First-principles data

Sr2GeAsP in P21/m, monoclinic
functional: r2SCAN+rVV10
electrons per atom (filled shells, Ge 4s): 1.5
band centre from the Fermi level (filled shells, Ge 4s): -8.96 eV
electrons per atom (filled shells, Ge 4p): 3.0
electrons per atom (filled shells, As 4s): 1.7
band centre from the Fermi level (filled shells, As 4s): -10.51 eV
electrons per atom (filled shells, As 4p): 4.4

YAgOS in Pcca, orthorhombic
functional: r2SCAN + spin-orbit coupling
r2SCAN gap with the coupling: 2.61 eV

Bi2CdZrO6 in R3, rhombohedral
functional: DFT (r2SCAN)
mean Bader charge (Bi): 1.93 e
mean Bader charge (Cd): 1.32 e
mean Bader charge (Zr): 2.61 e
mean Bader charge (O): -1.30 e

double perovskite NaLa2RuO6
functional: DFT (r2SCAN)
field gradient Vzz (Na): -0.43 ×10²¹ V/m²
field gradient's asymmetry (Na): 0.98
quadrupole coupling size (Na): 1.08 MHz
highest NQR line (Na): 0.622 MHz
field gradient Vzz (La): -11.4 ×10²¹ V/m²
field gradient's asymmetry (La): 0.31

Ca4PuS5 in I4/mmm
functional: DFT (r2SCAN)
magnetic moment: 0.00 μB per atom

Hf3Ru4P4 in Immm
functional: DFT (r2SCAN)
resistivity times mean free path along worst axis: 37.3 ×10⁻¹⁶ Ω m²

Ba2NpS6 in P42/nmc
functional: r2SCAN+rVV10
electron mass (in the ab plane): 2.3 m_e

Na3PrNd2Te6 in C2/m, monoclinic
functional: r2SCAN+rVV10
nearest neighbours (Nd–Te): 3.17 Å
nearest neighbours (Pr–Te): 3.19 Å
nearest neighbours (Na–Te): 3.22 Å

Cs2SrPuO4 in P2/m, monoclinic
functional: r2SCAN+U
volume: 20.1 Å³ per atom

SrMgIrO6 in P312, trigonal
functional: DFT (r2SCAN)
quadrupole coupling size (Mg): 1.26 MHz
highest NQR line (Mg): 0.379 MHz
field gradient Vzz (O): -6.79 ×10²¹ V/m²
field gradient's asymmetry (O): 0.74
quadrupole coupling size (O): 4.20 MHz
highest NQR line (O): 1.16 MHz

Ca2NiSbO6 in P21/m, monoclinic
functional: r2SCAN+U
states at the Fermi level per eV per atom of its element (Ca 3d): 0.005
states at the Fermi level per eV per atom of its element (Ni 3d): 0.090
states at the Fermi level per eV per atom of its element (Sb 5s): 0.001
states at the Fermi level per eV per atom of its element (Sb 5p): 0.002
states at the Fermi level per eV per atom of its element (O 2p): 0.060

Mn2SnS4 in Cmmm, orthorhombic
functional: DFT (r2SCAN)
field gradient Vzz (Mn): -0.27 ×10²¹ V/m²
field gradient's asymmetry (Mn): 0.58
quadrupole coupling size (Mn): 2.18 MHz
highest NQR line (Mn): 0.617 MHz
field gradient Vzz (Sn): 1.03 ×10²¹ V/m²
field gradient's asymmetry (Sn): 0.50

YZrFe4 in F-43m, cubic
functional: DFT (r2SCAN)
wavelength (dip in reflectance): 420 nm
reflectance (dip in reflectance): 48 %

ScHfSb in I4/mmm, tetragonal
functional: DFT (r2SCAN)
mean Bader basin volume (Sc): 13.0 Å³
mean Bader basin volume (Hf): 19.6 Å³
mean Bader basin volume (Sb): 35.5 Å³

NiPd2Pt2 in I4/mmm
functional: DFT (r2SCAN)
formation energy: -0.10 eV per atom

Y4Ni2Ga5 in P2/m, monoclinic
functional: DFT (r2SCAN)
reflectance (450 nm): 49 %
reflectance (550 nm): 54 %
reflectance (633 nm): 60 %
reflectance (650 nm): 61 %

MnPd5In2 in Fmmm, orthorhombic
functional: DFT (r2SCAN)
shear modulus: 44.0 GPa
Young's modulus: 120 GPa
Poisson ratio: 0.36
density: 10.5 g/cm³
hydrostatic bulk modulus: 145 GPa
universal anisotropy index: 2.7

LaPdIrO6 in P-31c, trigonal
functional: DFT (r2SCAN)
electrons per atom (filled shells, Ir 5d): 6.3
band centre from the valence band top (filled shells, Ir 5d): -4.45 eV
electrons per atom (filled shells, O 2p): 4.8
band centre from the valence band top (filled shells, O 2p): -3.89 eV

GaTaF6 in Fm-3m
functional: DFT (r2SCAN)
electrons per atom (filled shells, Ga 4s): 1.9
band centre from the valence band top (filled shells, Ga 4s): -0.83 eV
electrons per atom (filled shells, Ga 4p): 0.3
band centre from the valence band top (filled shells, Ga 4p): -4.44 eV
electrons per atom (filled shells, Ta 5d): 2.0
band centre from the valence band top (filled shells, Ta 5d): -5.13 eV

K2LiU2S6 in C2/m
functional: r2SCAN+rVV10
field gradient Vzz (K): -1.86 ×10²¹ V/m²
field gradient's asymmetry (K): 0.39
quadrupole coupling size (K): 2.71 MHz
highest NQR line (K): 1.39 MHz
field gradient Vzz (Li): -0.045 ×10²¹ V/m²
field gradient's asymmetry (Li): 0.83

K2AgAuO4 in Amm2, orthorhombic
functional: DFT (r2SCAN)
electron effective mass: 1.30 electron masses

BaScMgPt2 in I-4m2, tetragonal
functional: DFT (r2SCAN)
interband ε2 (0.5 eV): 37
interband ε2 (0.75 eV): 39
interband ε2 (1 eV): 37
interband ε2 (1.25 eV): 23
interband ε2 (1.5 eV): 20
interband ε2 (2 eV): 12

Sc3Hf2TiN6 in C2/m, monoclinic
functional: DFT (r2SCAN)
formation energy: -2.09 eV per atom

Zr3Au4Ga2 in C2/m, monoclinic
functional: DFT (r2SCAN)
resistivity times mean free path along worst axis: 26.4 ×10⁻¹⁶ Ω m²
spin polarisation of current: 2 %